Q: What does DFT-r2SCAN give for vacancy-assisted titanium migration in Zr (P6₃/mmc) (substitutional on the Zr site, paired with V_Zr) (remark: this method missed its lab check on differences between solutes)?
A: The activation energy of diffusion with equilibrium vacancies is 3.09 eV and the activation energy of diffusion at a fixed vacancy concentration is 0.80 eV.

Task: estimate the optB86b-vdW on r²SCAN geometries result for vacancy-assisted ruthenium migration in TiSi₂ (Fddd) (substitutional on the Ti site, paired with a Ti vacancy, a < b < c setting, chemical potentials limited by the elemental phases or spontaneous vacancy formation, competing compounds neglected) (remark: the same calculation in r2SCAN missed its lab check; an upper bound; diffusion in real samples may be far faster).
Answer: activation energy of diffusion with equilibrium vacancies (Ti-rich) 7.70 eV and activation energy of diffusion with equilibrium vacancies (Si-rich) 6.05 eV

Task: estimate the optB86b-vdW on r²SCAN geometries result for Ru migration by the vacancy mechanism in HfN (Fm-3m) (on Hf's site, paired with a vacancy of Hf, rich limits set by the pure elements or spontaneous vacancies, ignoring other compounds) (remark: the same calculation in r2SCAN missed its lab check; a lower path may be missing; diffusion in real samples may be far faster).
Answer: activation energy of diffusion with equilibrium vacancies (Hf-rich) 4.38 eV and activation energy of diffusion with equilibrium vacancies (N-rich) 2.72 eV

Q: What does optB86b-vdW on r²SCAN geometries give for Li migration by the vacancy mechanism in Al3Sc (Pm-3m) (on Al's site, paired with a vacancy of Al, rich limits set by the pure elements or spontaneous vacancies, ignoring other compounds) (remark: the same calculation in r2SCAN missed its lab check; diffusion in real samples may be far faster)?
A: The activation energy of diffusion with equilibrium vacancies (Al-rich) is 2.54 eV and the activation energy of diffusion with equilibrium vacancies (Sc-rich) is 1.90 eV.

Q: What does optB86b-vdW on r²SCAN geometries give for Al migration by the vacancy mechanism in NbC (Fm-3m) (on C's site, paired with a vacancy of C, rich limits set by the pure elements or spontaneous vacancies, ignoring other compounds) (remark: the same calculation in r2SCAN missed its lab check; diffusion in real samples may be far faster)?
A: The activation energy of diffusion with equilibrium vacancies (Nb-rich) is 2.17 eV and the activation energy of diffusion with equilibrium vacancies (C-rich) is 2.29 eV.

Task: estimate the optB86b-vdW on r²SCAN geometries result for vacancy-assisted germanium migration in CuAl₂ (I4/mcm) (Al-substitutional, in a pair with V_Al, rich limits at Δμ_i = 0 or zero vacancy formation energy, whichever is reached first, without other compounds) (remark: the same calculation in r2SCAN missed its lab check; diffusion in real samples may be far faster).
Answer: activation energy of diffusion with equilibrium vacancies (Cu-rich) 1.66 eV and activation energy of diffusion with equilibrium vacancies (Al-rich) 1.90 eV

Task: estimate the optB86b-vdW on r²SCAN geometries result for Ta migration by the vacancy mechanism in WSi2 (I4/mmm) (on W's site, paired with a vacancy of W, rich limits set by the pure elements or spontaneous vacancies, ignoring other compounds) (remark: the same calculation in r2SCAN missed its lab check; may not be converged with the cell's size; a structure wasn't relaxed in its final electronic state; an upper bound; diffusion in real samples may be far faster).
Answer: activation energy of diffusion with equilibrium vacancies (W-rich) 9.60 eV and activation energy of diffusion with equilibrium vacancies (Si-rich) 8.68 eV

Q: What does PBEsol on r²SCAN geometries give for vacancy-assisted magnesium migration in CoSi₂ (Fm3̄m) (Si-substitutional, in a pair with V_Si, rich limits at Δμ_i = 0 or zero vacancy formation energy, whichever is reached first, without other compounds) (remark: the same calculation in r2SCAN missed its lab check; an upper bound; diffusion in real samples may be far faster)?
A: The activation energy of diffusion with equilibrium vacancies (Co-rich) is 3.17 eV and the activation energy of diffusion with equilibrium vacancies (Si-rich) is 4.04 eV.